Within r²SCAN, TiVZn intermetallic (space group P21/m, No. 11) is found to have an electric field gradient Vzz at Ti of -2.76 ×10²¹ V/m², an EFG asymmetry (Ti) of 0.42, an unsigned quadrupole coupling constant (QCC) of Ti of 16.5 MHz, a highest pure quadrupole resonance frequency of titanium of 3.47 MHz, an electric field gradient Vzz at V of 2.01 ×10²¹ V/m² and an EFG asymmetry (V) of 0.12.
CrNi2Pt intermetallic (space group P4/mmm, No. 123) was studied in r²SCAN, where its modulus of rigidity (G) equals 111 GPa, its elastic modulus equals 282 GPa, its Poisson coefficient equals 0.27, its ρ_calc equals 12.2 g/cm^3, its bulk modulus equals 200 GPa and its universal anisotropy index A^U equals 0.49.
Within r²SCAN, Zr2Pd3Ag intermetallic (space group P4mm, No. 99) is found to have a spectral position of the reflectivity minimum of 700 nm and a reflectivity at the dip wavelength of 36 %.
calcium bismuth chromium oxide (CaBiCrO5) (space group P21/c, No. 14) was studied in HSE06, where its theoretical smallest direct gap equals 2.28 eV and its theoretical SOC-corrected band gap equals 2.20 eV.
Within r²SCAN, Ta2Rh2InSb (space group I-42d) is found to have a bulk/shear modulus ratio of 2.44, a P-wave velocity VP of 4.89 km/s, a sound velocity vT (shear mode) of 2.52 km/s, an average speed of sound of 2.82 km/s, a Debye characteristic temperature of 312 K and a minimum lattice thermal conductivity of 0.76 W/mK.
Within r²SCAN, Y6GeAs2Se3 (space group C2/m) is found to have a C46 of -8.3 GPa.
Ca7Ge2N2Sn (space group Cmmm, No. 65) was studied in r²SCAN, where its n(Ge 4p) per atom summed over filled states equals 3.5, its normalized first moment of the occupied Ge 4p projected density of states about EF equals -1.97 eV, its n(N 2p) per atom summed over filled states equals 4.9 and its normalized first moment of the occupied N 2p projected density of states about EF equals -1.95 eV.
calcium zinc germanide (CaZn6Ge2) (space group P4/mmm, No. 123) was studied in r²SCAN, where its unsigned quadrupole coupling constant (QCC) of Ge equals 45.8 MHz and its highest pure quadrupole resonance frequency of germanium equals 7.64 MHz.
Sc2PdCuIn4 intermetallic (space group Amm2, No. 38) was studied in r²SCAN, where its color coordinate L* equals 77, its CIELAB a* equals 1, its CIELAB yellow-blue coordinate b* equals 3 and its chroma C* equals 3.
Within r²SCAN, ScRu2RhGa4 intermetallic (space group R-3m, No. 166) is found to have a NN Rh–Ga separation of 2.54 Å, a NN Ru–Ga separation of 2.58 Å and a NN Sc–Ga separation of 2.71 Å.
Within r²SCAN, yttrium palladium germanide (YPd7Ge2) (space group I4/mmm, No. 139) is found to have a C11 of 203 GPa, a C12 of 134 GPa, a C13 of 109 GPa, a C33 of 217 GPa, a C44 of 39.8 GPa and a C66 of 73.9 GPa.
Within r²SCAN, calcium titanium tantalum nitride (Ca3TiTa3N8) (space group R-3m, No. 166) is found to have a mean net atomic charge of Ca from Bader analysis of 1.43 e, a mean net atomic charge of Ti from Bader analysis of 2.04 e, a mean net atomic charge of Ta from Bader analysis of 2.52 e and a mean net atomic charge of N from Bader analysis of -1.73 e.